According to r²SCAN, a Sc dopant on a W site in tungsten trioxide (P2_1/c) (remark: this charge state isn't settled) has a distance between Sc and its nearest neighbor O in the +2 charge state of 1.92 Å, an off-center displacement of Sc (charge state +2) of 0.75 Å, a distance between Sc and its nearest neighbor O in the +1 charge state of 1.96 Å, an off-center displacement of Sc (charge state +1) of 0.55 Å, a distance between Sc and its nearest neighbor O in the 0 charge state of 1.97 Å and an off-center displacement of Sc (charge state 0) of 0.42 Å. At the r²SCAN level, a Sc dopant on a Ge site in rutile germanium dioxide shows a distance between Sc and its nearest neighbor O in the 0 charge state of 1.95 Å, an off-center displacement of Sc (charge state 0) of 0.14 Å, a distance between Sc and its nearest neighbor O in the -1 charge state of 2.02 Å and an off-center displacement of Sc (charge state -1) of 0.00 Å. At the r²SCAN level, a Sc dopant on a Li site in ferroelectric lithium niobate (R3c) shows a distance between Sc and its nearest neighbor O in the +2 charge state of 2.05 Å and an off-center displacement of Sc (charge state +2) of 0.04 Å.